First-principles data

Within r2SCAN, cubic AlN (aluminium nitride) (F-43m) (stretched along [111], otherwise unconstrained) is found to have a transverse strain (along [1-10], at 1% tensile strain) of -0.1 %, a transverse strain (along [1-10], at 2.5% tensile strain) of -0.3 %, a transverse strain (along [1-10], at 5% tensile strain) of -0.6 %, a transverse strain (along [1-10], at 7.5% tensile strain) of -0.7 %, a transverse strain (along [1-10], at 10% tensile strain) of -0.9 % and a transverse strain (along [1-10], at 12.5% tensile strain) of -0.9 %.